Relaxed structures from a DFT study of a Si vacancy near the interface of ZrO2/SiO2 on Si(001)

They can include metastable forms and reference structures, such as a clean host or a free molecule. Learned potentials proposed many of the starting structures, and made any amorphous part.

A periodic cell (H8O260Si243Zr66, charge +1, net moment 1 μB), relaxed in HSE06:
577
Lattice="10.8885 10.8885 0 -10.8885 10.8885 0 1.0815 -0.3679 38.1182" pbc="T T T"
O -7.877 8.321 0.007
O -8.026 13.63 0.192
O 2.858 13.626 0.192
O -2.562 8.126 0.251
Si -1.418 9.276 0.292
Si 4.037 14.749 0.302
Si -6.848 14.751 0.308
O -2.561 19.011 0.252
Si -1.42 20.166 0.289
Si 1.604 1.745 0.449
Si 2.011 7.058 0.392
Si 1.599 12.624 0.436
Si 2.019 17.973 0.393
Si -3.674 6.981 0.528
Si -6.776 9.432 0.487
Si 4.108 9.399 0.457
Si -3.682 17.872 0.522
Si -3.388 12.693 0.606
Si 7.521 12.701 0.595
Si -1.693 3.594 0.656
Si -1.722 14.475 0.656
Si 0.252 8.154 1.574
Si 0.253 19.053 1.571
Si 3.035 5.473 1.745
Si -2.409 10.913 1.74
Si 8.493 10.92 1.738
Si -8.052 10.99 1.698
Si 2.831 10.952 1.65
Si -5.218 13.686 1.699
Si 5.682 13.683 1.678
Si 3.031 16.364 1.73
Si -2.561 5.401 1.847
Si -5.253 8.199 1.775
Si 5.639 8.204 1.776
Si -2.589 16.288 1.846
Si 0.118 2.779 1.897
Si 0.1 13.658 1.873
Si -1.082 6.813 3.046
Si -9.355 9.548 3.033
Si 1.527 9.542 3.026
Si 4.28 12.278 2.995
Si -1.086 17.69 3.013
Si 1.575 4.183 3.116
Si -6.546 6.805 3.15
Si -3.864 9.586 3.069
Si 7.046 9.582 3.067
Si -6.621 12.339 3.072
Si 1.566 15.052 3.079
Si -1.095 1.303 3.219
Si -3.958 4.116 3.185
Si 4.342 6.816 3.158
Si -1.11 12.193 3.213
Si -3.981 15.012 3.205
Si -7.975 8.195 4.41
Si -2.502 8.172 4.39
Si 2.91 8.202 4.418
Si -5.266 10.931 4.416
Si 5.645 10.928 4.398
Si 2.929 13.628 4.393
Si -2.452 19.076 4.381
Si -2.531 2.717 4.461
Si 2.943 2.851 4.511
Si 0.241 5.503 4.503
Si 0.244 10.84 4.514
Si -10.614 10.862 4.526
Si -2.547 13.607 4.462
Si 0.221 16.379 4.457
Si -5.251 5.465 4.559
Si 5.636 5.499 4.591
Si 1.617 1.404 5.831
Si -1.153 4.103 5.803
Si -3.841 6.834 5.825
Si -6.606 9.549 5.787
Si -1.194 9.521 5.802
Si 4.294 9.552 5.772
Si -3.927 12.276 5.806
Si 1.606 12.252 5.8
Si 6.991 12.256 5.801
Si -1.145 14.976 5.788
Si 4.249 14.962 5.823
Si -3.799 17.741 5.81
Si 1.575 17.729 5.801
Si -1.13 20.4 5.818
Si 1.584 6.888 5.863
Si 4.237 4.27 6.008
Si 5.733 8.246 7.103
Si -2.559 10.894 7.137
Si 8.391 10.904 7.126
Si 0.216 13.606 7.149
Si 0.227 2.76 7.164
Si -2.514 5.442 7.188
Si -5.239 8.186 7.159
Si 0.141 8.173 7.169
Si -7.939 10.911 7.187
Si 2.947 10.888 7.173
Si -5.283 13.636 7.174
Si 5.63 13.604 7.159
Si -2.469 16.353 7.173
Si 2.909 16.35 7.157
Si 0.22 19.048 7.183
Si 2.918 5.745 7.464
Si -1.158 1.378 8.506
Si -3.903 4.066 8.52
Si -6.598 6.799 8.513
Si -9.313 9.526 8.525
Si -3.875 9.536 8.526
Si 1.577 9.464 8.476
Si 7.054 9.556 8.514
Si -1.16 12.218 8.479
Si 4.309 12.242 8.537
Si -3.848 14.946 8.477
Si 1.566 14.983 8.509
Si 1.554 4.161 8.553
Si -1.168 6.793 8.563
Si -6.582 12.265 8.559
Si -1.12 17.687 8.557
Si 2.94 7.874 9.617
Si 0.179 10.815 9.841
Si 11.054 10.86 9.849
Si 2.923 2.767 9.859
Si 0.134 5.396 9.94
Si -7.938 8.17 9.882
Si -2.546 8.156 9.904
Si 8.39 8.175 9.88
Si -5.208 10.897 9.896
Si 5.671 10.859 9.875
Si -2.516 13.559 9.9
Si 2.951 13.644 9.856
Si 8.313 13.56 9.878
Si 0.224 16.314 9.907
Si 5.634 16.316 9.884
Si -5.059 16.129 10.069
Si 4.328 9.334 11.042
Si 1.545 1.362 11.111
Si 1.564 12.216 11.074
Si -1.263 4.039 11.246
Si -3.92 6.792 11.25
Si 1.568 6.761 11.195
Si 7.006 6.844 11.243
Si -6.542 9.518 11.23
Si -1.178 14.945 11.217
Si 1.591 17.693 11.243
Si 4.266 4.057 11.329
Si -1.19 9.507 11.277
Si 9.708 9.527 11.29
Si -3.867 12.218 11.31
Si 6.994 12.199 11.306
Si 4.307 14.968 11.291
Si 2.96 10.828 12.315
Si -7.935 10.953 12.431
Si 0.146 2.627 12.468
Si 0.189 13.494 12.456
Si -2.592 5.429 12.618
Si 2.934 5.5 12.638
Si 0.217 8.136 12.575
Si 5.643 8.144 12.64
Si -2.551 16.291 12.596
Si 2.965 16.383 12.631
Si 0.218 19.042 12.597
Si -5.219 8.16 12.663
Si -2.563 10.816 12.72
Si 8.316 10.823 12.717
Si -5.205 13.573 12.703
Si 5.656 13.579 12.675
Si 1.51 4.014 13.736
Si 1.66 9.557 13.743
Si 1.533 14.902 13.725
Si -9.231 9.583 13.776
Si -1.168 6.785 13.938
Si 4.243 12.111 13.865
Si -1.112 12.178 13.941
Si -1.171 17.685 13.937
Si -6.629 12.173 13.966
Si 9.764 12.18 13.962
Si 4.236 6.888 14.076
Si -3.89 14.982 14.058
Si 6.977 14.968 14.07
Si 4.244 17.79 14.082
Si 6.986 9.446 14.156
Si -3.89 9.45 14.179
Si 2.607 2.502 15.104
Si 0.025 5.155 15.092
Si 2.615 13.353 15.066
Si 0.032 16.035 15.07
Si 0.547 0.161 15.194
Si -2.186 2.934 15.228
Si 3.267 8.75 15.238
Si 5.082 10.373 15.228
Si 0.552 11.032 15.165
Si -2.169 13.817 15.218
Si -7.618 8.758 15.251
Si -5.793 10.376 15.261
Si -5.048 5.744 15.353
Si 5.838 5.74 15.353
Si -2.644 7.818 15.494
Si 8.234 7.816 15.489
O 1.546 1.377 15.617
O 1.543 12.248 15.599
O -1.071 4.06 15.678
O -1.06 14.944 15.671
O -3.818 6.729 15.771
O 7.055 6.735 15.774
H 0.806 5.779 16.18
H 0.801 16.686 16.152
O 3.027 3.31 16.443
O 3.062 14.142 16.412
O 0.318 10.209 16.561
H 5.36 10.838 16.616
O -2.718 13.057 16.55
O 8.175 13.055 16.567
O 0.314 21.123 16.594
O 2.494 8.637 16.705
H -5.512 10.812 16.658
O 2.494 19.54 16.718
O 5.115 5.391 16.764
O 5.114 16.301 16.768
O -1.981 8.072 16.979
O -1.98 18.955 16.969
Si 1.287 9.346 17.558
Si 1.288 20.245 17.573
O -4.402 14.436 17.915
O 6.489 14.451 17.912
Si 2.577 3.373 17.999
O -0.854 5.915 18.037
Si -3.021 13.603 18.049
Si 2.586 14.242 17.963
O -0.842 16.801 18.026
O 1.068 3.994 18.125
Si 7.864 13.608 18.06
O 1.076 14.872 18.08
Si 5.318 4.631 18.172
Si -1.102 7.502 18.237
O 0.338 8.237 18.24
Si 5.314 15.527 18.167
Si -1.099 18.387 18.229
O 0.337 19.127 18.241
O -1.659 3.479 18.526
O -1.654 14.366 18.503
O -8.252 12.779 18.608
O 2.634 12.77 18.595
O 3.826 15.061 18.636
O 3.831 4.181 18.662
Si -0.388 4.5 18.698
O -8.927 10.255 18.732
O 1.959 10.253 18.711
Si -0.375 15.38 18.673
O -3.422 12.413 19.037
O 7.448 12.423 19.047
O 5.937 5.549 19.349
O -4.969 5.552 19.356
Si -8.838 11.639 19.576
Si 2.047 11.633 19.563
O -1.864 7.762 19.668
O -1.864 18.642 19.66
O 0.55 1.24 19.964
O -4.254 10.113 20.047
O 6.634 10.113 20.049
O 0.546 12.12 19.951
O -0.166 15.605 20.248
O -0.181 4.738 20.27
Si -3.367 11.458 20.329
Si 7.518 11.459 20.331
O -1.781 11.145 20.527
O 9.108 11.151 20.516
Si -4.522 5.202 20.877
O -7.957 11.477 20.913
O 2.926 11.474 20.902
Si -4.513 16.089 20.874
Si -0.513 1.026 21.137
O -3.074 4.558 21.147
Si -0.509 11.912 21.135
O -3.065 15.444 21.143
Si -1.691 8.005 21.272
Si -1.686 18.891 21.262
Zr -4.92 8.826 21.374
Zr 5.973 8.825 21.377
O -5.604 15.059 21.518
O 5.28 15.055 21.52
O -4.538 6.673 21.572
O 6.357 6.671 21.568
O -0.506 19.841 21.636
O -0.514 8.954 21.652
O -3.83 12.121 21.718
O 7.063 12.116 21.724
O 3.256 5.771 21.765
O 3.256 16.66 21.765
Zr -1.179 4.473 21.893
Zr -1.164 15.363 21.878
O -0.867 2.416 21.954
O -6.758 8.246 21.967
O 4.132 8.244 21.956
O -0.861 13.304 21.95
O -1.575 6.599 22.124
O -3.038 8.587 22.073
O 7.858 8.583 22.068
O -1.566 17.485 22.115
O 2.859 3.163 22.241
O 2.855 14.05 22.237
Si 3.898 4.381 22.286
O 1.546 7.69 22.256
Si 3.893 15.268 22.286
O 1.544 18.575 22.258
O 0.147 11.173 22.421
O 11.02 11.17 22.426
Si 3.017 7.196 22.473
Si 3.015 18.082 22.477
O -5.515 10.296 22.666
O 5.375 10.294 22.668
Zr -7.748 11.931 22.835
Zr 3.138 11.93 22.824
O 0.388 4.806 23.233
Zr 0.687 9.232 23.209
O 0.392 15.694 23.227
Zr 0.683 20.12 23.206
Zr -3.315 6.652 23.405
O -8.314 9.972 23.368
O 2.581 9.972 23.366
Zr -3.309 17.538 23.399
Zr -4.311 11.763 23.619
Zr 6.576 11.763 23.623
O -6.01 12.839 23.678
O 4.873 12.834 23.677
O 1.596 1.826 23.808
O 1.602 12.713 23.812
O 3.857 4.606 23.938
O -4.424 5.039 23.942
O 3.854 15.49 23.938
O -4.42 15.928 23.94
O -2.039 4.891 24.018
O -2.035 15.778 24.012
Zr -0.461 1.552 24.055
O 3.347 7.223 24.139
O -5.01 7.633 24.138
O 5.883 7.634 24.13
Zr -0.458 12.441 24.051
O -2.478 12.901 24.096
O 8.409 12.904 24.101
O 3.344 18.107 24.142
Zr -6.459 9.219 24.236
Zr 4.431 9.221 24.239
Zr 1.849 3.839 24.251
Zr 1.849 14.726 24.252
Zr -0.469 6.039 24.829
O 0.569 7.847 24.777
Zr -0.468 16.926 24.826
O 0.567 18.735 24.776
O -2.171 7.459 24.871
O -0.249 10.637 24.851
O 10.638 10.636 24.854
O -2.169 18.345 24.867
O -4.661 10.175 24.99
O 6.229 10.174 24.993
Zr 5.033 5.951 25.101
Zr -3.378 14.527 25.141
Zr 7.506 14.528 25.145
Zr 5.029 16.836 25.104
O -7.18 11.214 25.189
O 3.709 11.21 25.196
O 0.114 3.082 25.356
O 0.113 13.969 25.354
O 1.375 5.494 25.553
O -4.312 12.591 25.627
O 6.572 12.591 25.628
O 1.374 16.381 25.552
Zr -6.353 13.098 25.826
Zr 4.531 13.095 25.825
O 2.711 3.03 25.991
O 2.709 13.92 25.994
Zr 2.136 7.323 26.137
O -7.185 8.773 26.138
O 3.706 8.771 26.141
O -5.298 14.919 26.054
O 5.586 14.917 26.057
Zr 2.134 18.212 26.137
O -4.191 6.289 26.454
O 6.697 6.291 26.453
O 3.751 6.04 26.635
O -2.285 9.781 26.631
O 8.602 9.78 26.632
O 3.749 16.929 26.638
O -1.107 6.018 26.706
O -1.107 16.907 26.704
Zr -2.586 7.598 26.885
Zr 8.303 7.598 26.882
Zr -0.367 10.437 26.918
Zr 10.52 10.436 26.919
Zr -4.079 10.669 26.87
Zr 6.808 10.667 26.874
O 1.474 0.797 27.007
O -2.9 3.765 27.043
O 1.284 9.141 27.011
Zr -7.86 10.477 27.035
Zr 3.029 10.475 27.039
O 1.475 11.685 27.009
O -2.898 14.653 27.04
O 1.283 20.03 27.01
O -0.952 1.477 27.172
O -0.952 12.366 27.172
Zr 0.94 2.74 27.262
Zr 0.94 13.629 27.263
O -6.176 11.792 27.463
O 4.712 11.795 27.467
O -4.392 8.85 27.701
O 6.496 8.848 27.703
Zr -4.385 4.929 28.023
Zr -4.384 15.816 28.02
O -0.908 7.958 28.135
O -0.907 18.847 28.133
O 1.891 6.88 28.189
O 1.888 17.767 28.189
O -0.495 3.941 28.332
O -3.625 12.043 28.307
O 7.264 12.044 28.308
O -0.496 14.831 28.331
O 2.256 3.772 28.453
Zr -1.997 13.394 28.545
Zr 8.892 13.394 28.546
O 2.255 14.661 28.455
Zr 3.361 5.482 28.638
O -5.97 14.57 28.599
O 4.917 14.574 28.604
Zr 3.36 16.371 28.641
O -2.856 6.199 28.675
O -2.855 17.086 28.672
Zr -0.924 5.892 28.88
Zr -0.923 16.782 28.878
O -5.681 6.41 28.988
O 5.208 6.407 28.987
O -8.088 9.694 29.017
O 2.8 9.692 29.021
O -0.262 10.35 29.02
O 10.626 10.35 29.021
Zr 0.836 8.534 29.129
Zr 0.837 19.423 29.128
Zr -5.282 12.781 29.354
Zr 5.606 12.782 29.353
O 0.892 1.894 29.537
Zr -5.101 8.344 29.546
Zr 5.788 8.341 29.547
O 0.889 12.784 29.537
O -3.585 14.363 29.564
O 7.304 14.363 29.565
O -5.481 10.507 29.81
O 5.408 10.505 29.808
O -7.158 12.412 30.042
O 3.73 12.412 30.043
O 0.159 6.976 30.264
O 0.158 17.866 30.264
Zr 2.345 2.978 30.363
O -1.649 12.753 30.436
O 9.241 12.754 30.436
Zr 2.344 13.866 30.364
O 2.871 5.12 30.521
O 2.87 16.008 30.524
O -3.498 8.244 30.559
O 7.392 8.241 30.557
Zr -7.28 10.374 30.677
Zr 3.613 10.373 30.678
Zr -0.003 11.387 30.753
Zr 10.888 11.387 30.754
O -1.329 4.642 30.944
O -1.328 15.53 30.944
O 0.929 9.381 31.045
O 0.936 20.271 31.044
O -6.444 8.503 31.074
O 4.447 8.502 31.078
O -5.031 13.392 31.425
O 5.857 13.391 31.423
Zr -2.963 14.148 31.572
Zr 7.926 14.148 31.572
O 1.952 0.886 31.785
O 1.952 11.772 31.78
O 1.076 3.702 31.86
O 1.076 14.589 31.864
Si -3.168 8.439 32.126
Si 7.721 8.437 32.125
O 3.535 3.418 32.225
Si -0.292 4.512 32.162
O 3.534 14.306 32.228
Si -0.292 15.4 32.163
O -3.799 4.947 32.285
Zr 0.282 7.905 32.326
O -3.801 15.836 32.279
Zr 0.284 18.794 32.324
O 2.433 7.233 32.44
O -1.704 7.889 32.385
O 2.435 18.121 32.438
O -1.703 18.778 32.384
O -3.422 9.98 32.517
O 7.466 9.979 32.513
O -1.003 10.993 32.463
O 9.886 10.991 32.461
Zr 2.534 5.205 32.642
Zr 2.535 16.093 32.645
Si -6.049 13.506 32.694
Si 4.839 13.502 32.691
O 0.359 5.845 32.783
O -3.049 12.625 32.825
O 7.839 12.623 32.822
O 0.36 16.734 32.784
O -7.678 9.867 32.877
O 3.206 9.864 32.879
O -4.352 7.609 32.953
O 6.537 7.609 32.952
Si -2.468 11.158 33.119
Si 8.421 11.156 33.116
O -6.635 12.037 33.078
O 4.253 12.032 33.071
O 4.76 5.974 33.165
Zr -6.803 7.987 33.152
Zr 4.083 7.986 33.158
Si -8.141 11.39 33.169
Si 2.745 11.389 33.165
O 4.761 16.862 33.169
O -1.074 3.617 33.299
Si -4.483 5.964 33.3
Si 6.404 5.963 33.296
O -1.078 14.508 33.3
O -5.455 14.21 34.042
O 5.438 14.202 34.04
O 0.306 8.724 34.137
O 0.308 19.613 34.135
O 1.936 0.802 34.501
O 1.929 11.694 34.492
O 2.437 5.24 34.605
O 2.442 16.137 34.608
O -3.675 5.858 34.716
O -2.609 10.982 34.745
O 8.28 10.98 34.741
O -3.676 16.744 34.71
Si -0.874 3.455 34.947
Si -0.876 14.345 34.948
O 3.426 7.643 35.015
O 3.426 18.547 35.008
O 0.643 2.893 35.316
O 0.643 13.788 35.314
O 3.501 2.538 35.549
O -1.235 4.92 35.517
O -1.615 7.472 35.466
O -2.066 13.409 35.473
O 3.501 13.422 35.542
O 8.821 13.41 35.469
O -1.239 15.81 35.518
O -1.615 18.361 35.46
Si 2.454 6.482 35.636
Si -0.125 8.149 35.572
Si 1.972 12.842 35.642
Si -5.765 13.69 35.569
Si 5.125 13.684 35.565
Si 2.459 17.385 35.633
Si -0.125 19.039 35.569
Si 1.974 1.952 35.651
Si -2.386 6.066 35.689
O -4.667 12.479 35.713
O 6.225 12.475 35.718
Si -2.389 16.958 35.684
Si -3.057 12.154 35.76
Si 7.836 12.151 35.758
O 0.953 7.008 35.944
O 0.955 17.901 35.945
O -0.078 9.227 36.82
O -5.442 14.685 36.827
O 5.44 14.683 36.821
O -0.084 20.118 36.816
O 1.893 1.253 37.116
O 2.884 5.912 37.1
O 1.891 12.137 37.103
O 2.906 16.831 37.097
O -3.009 6.004 37.191
O -3.018 16.902 37.183
O -2.738 11.701 37.271
O 8.171 11.697 37.265
H 5.84 9.607 37.369
H -5.054 9.652 37.4
H -0.17 14.549 37.447
H -0.123 3.658 37.451
O 4.107 7.9 38.105
